{"formula": "3C-SiC", "sg": "F-43m", "case": "interstitial Au atom (Au_i), +1 charge state, excluding phonon scattering by free carriers", "xc": "r2SCAN + T-matrix and Boltzmann transport", "remark": "this method missed its lab check on dopants that give free carriers; the defect's scattering is probably a little low; rough, as it's largely extrapolated to long waves", "k_L (300 K, defect conc. 1e21 cm⁻³) [W m⁻¹ K⁻¹]": 32.2}